Calculated properties

compound  symmetry  system  functional  calculated min. direct gap [eV]
trigonal PbSn₂C₃  P3m1, #156  -3% uniaxial strain along [0001]  GW (G₀W₀@PBE)  0.328
ZnCdGaAl3O8  R3m  +0.75% biaxial strain in the (0001) plane  HSE06@PBE  4.527